Compound, Space group, Functional, Result
triclinic NbI5 (niobium(V) iodide), P-1, r²SCAN+rVV10, nearest-neighbour bond length d(Nb–I) 2.65 Å
triclinic KNp2Cl8, P-1, r²SCAN+rVV10, nearest-neighbour bond length d(Np–Cl) 2.73 Å; nearest-neighbour bond length d(K–Cl) 3.18 Å
triclinic C13H14ClN5, P-1, r²SCAN+rVV10, nearest-neighbour bond length d(C–H) 1.08 Å; nearest-neighbour bond length d(C–N) 1.31 Å; nearest-neighbour bond length d(C–Cl) 1.74 Å
Ba5AuBi2O, P4/mmm, r²SCAN+rVV10, nearest-neighbour bond length d(Ba–O) 2.60 Å; nearest-neighbour bond length d(Ba–Au) 3.11 Å; nearest-neighbour bond length d(Ba–Bi) 3.64 Å
hexagonal YPdP, P63/mmc, r2SCAN, nearest-neighbour bond length d(Pd–P) 2.40 Å; nearest-neighbour bond length d(Y–P) 3.00 Å; nearest-neighbour bond length d(Y–Pd) 3.00 Å
orthorhombic ScZr2NiAu2Al3, Amm2, r2SCAN, nearest-neighbour bond length d(Ni–Al) 2.55 Å; nearest-neighbour bond length d(Au–Al) 2.64 Å; nearest-neighbour bond length d(Zr–Ni) 2.69 Å; nearest-neighbour bond length d(Sc–Ni) 2.73 Å
CsK2BP2, C2/c, r²SCAN+rVV10, nearest-neighbour bond length d(B–P) 1.77 Å; nearest-neighbour bond length d(K–B) 3.11 Å; nearest-neighbour bond length d(Cs–B) 3.40 Å
rhombohedral ErOF (erbium oxide fluoride), R-3m, r2SCAN, nearest-neighbour bond length d(Er–O) 2.23 Å; nearest-neighbour bond length d(Er–F) 2.38 Å